DFT results

When SrZn2N2 in P2/m, monoclinic (-0.8% uniaxial strain along [100]) is calculated with r2SCAN, the density of states within about 0.2 eV of the Fermi level is 0.171 states/eV per atom, the energy relative to the unstrained cell is 0.327 meV/atom and the uniaxial stress, positive in tension is -0.795 GPa.
We ran r²SCAN+D3(BJ) on InGaS2 in P-6m2 and found that its mean electron effective mass is 0.19 m_e.
When GaAlO3 in R3c, rhombohedral (-1.5% biaxial strain in the (10-10) plane) is calculated with PBEsol, the energy relative to the unstrained cell is 5.909 meV/atom and the mean in-plane stress, positive in tension is -6.683 GPa.
We ran SevenNet-l3i5 (machine-learned potential) on CoIr2NiAl4 in I4mm, tetragonal (remark: doubtful: it relaxed to a cell whose proportions differ from the given one's by over 8%) and found that its shear modulus (Hill average) is 55.99 GPa, its Young's modulus (Hill average) is 154.1 GPa, its elastic constant C11 is 299.9 GPa, its elastic constant C12 is 139.4 GPa, its elastic constant C13 is 185.5 GPa and its elastic constant C33 is 253.4 GPa.
When NbTiN2 in R3m, rhombohedral is calculated with PBEsol, the density is 5.633 g/cm³, the mean distance to the nearest neighbour is 1.985 Å, the lattice constant a is 3.254 Å, the lattice constant c is 16.27 Å and the mean distance from the Nb site to its 4 nearest neighbours is 2.047 Å.
When ordered Sc0.75Ga0.25N in Cmmm, orthorhombic is calculated with r2SCAN, the computed band gap is 0.89 eV.
We ran PET-OMAD-S (machine-learned potential) on HfSiC2 in R3m, rhombohedral and found that its formation energy is 0.00 eV/atom.
We ran LDA on MnNi3 in Pm-3m, cubic (+1.6% biaxial strain in the (110) plane) and found that its net magnetic moment is 1.00 μB/atom. As measured, unstrained MnNi3 (Cu3Au type, Pm-3m) has a saturation moment per atom of 1.1 μB (0 K, ordered state).
When ilmenite-type lithium niobate in R-3, rhombohedral (+1.2% biaxial strain in the (10-10) plane) is calculated with PET-OMAD-S (machine-learned potential), the energy relative to the unstrained cell is 1.329 meV/atom and the mean in-plane stress, positive in tension is 1.564 GPa.
We ran MACE-MPA-0 (machine-learned potential) on ZnSiCS in P3m1, trigonal (remark: without LO-TO splitting) and found that its highest zone-center phonon frequency is 516 cm-1.
We ran PBE on MgTiO3 (magnesium titanate) in R-3, rhombohedral (on the lattice of MgSnO3) (remark: doubtful) and found that its mean electron effective mass is 3.43 m_e.
When WCoCuAl in P4mm (-1% uniaxial strain along [100]) is calculated with EAM (force field), the volume is 13.9 Å³/atom.
We ran PET-OMAD-S (machine-learned potential) on Pb4SSeTe2 in C2/m (remark: without LO-TO splitting) and found that its highest zone-center phonon frequency is 162 cm-1.
When Pt3PdZn4 in Pmm2, orthorhombic is calculated with PBEsol, the density of states within about 0.2 eV of the Fermi level is 0.239 states/eV per atom.
When TiIrBr6 in C2/c, monoclinic is calculated with r2SCAN, the largest spin moment on one atom is 0.843 μB.
When NbVSi2 in Pmmm, orthorhombic is calculated with optB88-vdW, the volume is 14.8 Å³/atom.
When Ga2AlSbAs2 in I-4m2, tetragonal is calculated with PBE, the volume is 25.7 Å³/atom.
We ran Stillinger-Weber (force field) on ordered Cd0.25Zn0.75S in P3m1, trigonal (-0.75% biaxial strain in the (10-10) plane) and found that its energy relative to the unstrained cell is 1.015 meV/atom and its mean in-plane stress, positive in tension is -1.038 GPa.
When BiAlO3 in R3m is calculated with SevenNet-0 (machine-learned potential), the formation energy is -2.11 eV/atom.
When MgZn3O4 in P3m1 (+1.6% biaxial strain in the (0001) plane, other dimensions held) is calculated with PBEsol+D3, the mean electron effective mass is 0.20 m_e.
When TaNb2AsO10 in Pm is calculated with SCAN, the hole mass (harmonic mean over directions) is 1.712 m_e.
We ran PBEsol on Ag3SnP7 in P2_1/m, monoclinic (+1% biaxial strain in the (001) plane) and found that its hole mass (harmonic mean over directions) is 0.554 m_e, its energy relative to the unstrained cell is 1.910 meV/atom and its mean in-plane stress, positive in tension is 1.586 GPa.
We ran PBE on ordered PbGe0.5Sn0.5 in P3m1, trigonal (at 3 GPa) and found that its density of states within about 0.2 eV of the Fermi level is 0.383 states/eV per atom.
When Al3PAs2 in P3m1, trigonal is calculated with PBE0, the computed band gap is 2.75 eV.